At the PET-OMat-S (machine-learned potential) level, Y3AgGa2 [P4/mmm] (on the lattice of Sc3AgGa2) (remark: doubtful: it relaxed to a cell whose proportions differ from the given one's by over 8%) shows a wavenumber of the lowest-lying optical phonon at the Brillouin zone centre (negative if imaginary) of 94.20 cm-1.

At the DFT (r2SCAN) level, AlB2-type niobium diboride [P6/mmm, no. 191] ((101̄0) biaxial strain, ε = +0.8%) shows a wavenumber of the lowest-lying optical phonon at the Brillouin zone centre (negative if imaginary) of 405.7 cm-1.

According to DFT (r2SCAN), K₂YO₆I [Fm3̄m, no. 225] ((001) biaxial strain, ε = +3%) has a wavenumber of the lowest-lying optical phonon at the Brillouin zone centre (negative if imaginary) of 104.0 cm-1.

According to SevenNet-0 (machine-learned potential), Cu₂InGaSe₂S₂ [Fmm2, no. 42] (uniaxial strain ∥ [010]: -2.25%) has a wavenumber of the lowest-lying optical phonon at the Brillouin zone centre (negative if imaginary) of 55.90 cm-1.

At the DFT (PBEsol) level, D022 NbPd3 [I4/mmm] (+1.8% shear strain between [110] and [001]) shows a wavenumber of the lowest-lying optical phonon at the Brillouin zone centre (negative if imaginary) of 151.8 cm-1.

At the vdW-DF2 level, SrHOBr [P63mc] shows a wavenumber of the lowest-lying optical phonon at the Brillouin zone centre (negative if imaginary) of 29.32 cm-1.

According to DFT (PBEsol), In6SbPTe4 [C2/m] has a wavenumber of the lowest-lying optical phonon at the Brillouin zone centre (negative if imaginary) of 43.90 cm-1.

According to hybrid DFT (HSE06), MoRu₃Si₄ [R3, no. 146] has a wavenumber of the lowest-lying optical phonon at the Brillouin zone centre (negative if imaginary) of 147.7 cm-1.